Computed values

Crystal & Symmetry & System & Method & Remark & Result & experiment \\
\hline
SrPbHfTiO$_6$ & I-4 & +2% (100) biaxial strain & LAK & - & direction-averaged hole mass m$_h$ (harmonic mean) 1.087 m₀ & - \\
4H-silicon & - & +3% (11-20) biaxial strain & PBEsol & doubtful: the gap is so narrow that the bands may be inverted & direction-averaged hole mass m$_h$ (harmonic mean) 0.260 m₀ & unstrained Si (Fd-3m): hole mass 0.52 m_e (density-of-states, heavy and light bands, split-off band excluded) \\
Pb$_2$HfTiO$_6$ & P4mm & - & mBJ & - & direction-averaged hole mass m$_h$ (harmonic mean) 0.657 m₀ & - \\
bromine trifluoride & Cmc2$_1$ & ε_[001] = +1%, uniaxial & r²SCAN+D3(BJ) & - & direction-averaged hole mass m$_h$ (harmonic mean) 1.823 m₀; energy relative to the unstrained structure 0.072 meV/atom; uniaxial stress (+ tensile, − compressive) 0.249 GPa & - \\
manganese titanate-I & - & - & LAK & doubtful & direction-averaged hole mass m$_h$ (harmonic mean) 3.305 m₀ & - \\
Sr2HfTiO6 & I4/m & - & PBE & doubtful & direction-averaged hole mass m$_h$ (harmonic mean) 1.701 m₀ & - \\
Pb$_4$SnTe$_5$ & C2/m & +1% (100) biaxial strain & PBEsol & doubtful & direction-averaged hole mass m$_h$ (harmonic mean) 0.090 m₀ & - \\
Al2GaInO6 & No. 146 & at 7.5 GPa & LDA & - & direction-averaged hole mass m$_h$ (harmonic mean) 1.794 m₀ & - \\